Q: What does PBEsol give for AlPt13Pd2 (Amm2) (middle pair) (remark: doubtful)?
A: The interaction energy of the pair (negative for attraction) is 0.329 eV.

Q: What does SG4 give for Au2CuSn3(010) (Cmcm, #63) (11.2 Å film)?
A: The density of states within about 0.2 eV of the Fermi level is 0.490 states/eV per atom.

Q: What does PET-OMat-S (machine-learned potential) give for ordered Mo0.25W0.75Pt2 (Immm, #71)?
A: The bulk modulus is 279 GPa.

Task: estimate the HSE06 result for neutral antisite Rh on the Ge sublattice (RhGe) (site 3 of 3) in Sr2Rh3PdGe4 (P-4m2, #115) (30-atom cell, from the pure elements) (remark: doubtful: it includes the strain energy of another functional's geometry).
Answer: defect formation energy 1.80 eV

Task: estimate the OFR2 result for V12AlSn3 (Fm-3, #202).
Answer: density of states within about 0.4 eV of the Fermi level 1.259 states/eV per atom

Q: What does LDA+U give for a 2D slab of CrOCl (Pmmn, #59) (1 layer)?
A: The theoretical band gap is 1.27 eV.
In the lab, bulk CrOCl (Pmmn) shows a band gap of 2.8 eV (bulk).

Task: estimate the TASK result for a neutral Na vacancy in Na2FeSe2 (Ibam) (30-atom cell) (remark: not the ground state).
Answer: net spin moment of the cell 25 μB and largest spin moment on one atom 3.667 μB

Task: estimate the HSE06 result for neutral interstitial B (B_i) in Ti3Al (I4/mmm, #139) (36-atom cell).
Answer: density of states within about 0.4 eV of the Fermi level 0.638 states/eV per atom